Calculated properties

When the (103) surface plane of Li2SrAg2 (No. 139) is calculated with DFT (r2SCAN), the E_surf is 0.6 J/m2.
We ran r2SCAN+rVV10 on the (001) surface plane of K2CuTaSe4 (No. 70) and found that its E_surf is 0.2 J/m2.
We ran DFT (r2SCAN) on the (10-1) surface plane of Ni3RuSi2 (No. 11) (non-spin-polarized) and found that its E_surf is 2.3 J/m2.
When the (10-10) surface plane of 4H-BaSrMn2O6 is calculated with r2SCAN+U, the E_surf is 1.0 J/m2.
We ran DFT (r2SCAN) on the (0001) surface of LiAsTeO6 (P-31c) (remark: may be polar) and found that its E_surf is 1.0 J/m2.
When the (010) surface of RuBe4 (Cmcm) is calculated with DFT-PBEsol, the E_surf is 2.3 J/m2.
When the (11-20) surface of Sc2RuZn3 (P63/mmc) is calculated with DFT (r2SCAN), the E_surf is 1.5 J/m2.
We ran DFT (r2SCAN) on the (11-26) surface plane of Mg4HgS5 (No. 160) (remark: may be polar) and found that its E_surf is 0.8 J/m2.
When the (100) surface plane of Pb2In3Cl7 (No. 36) is calculated with DFT (r2SCAN), the E_surf is 0.0 J/m2.
When the (10-1) surface plane of SiSeS (No. 12) is calculated with r2SCAN+rVV10, the E_surf is 0.1 J/m2.
We ran DFT (r2SCAN) on the (010) surface plane of lithium aluminum selenide (No. 33) and found that its E_surf is 0.5 J/m2.
We ran DFT (r2SCAN) on the (100) surface plane of Na2ZnBr4 (No. 62) and found that its E_surf is 0.2 J/m2.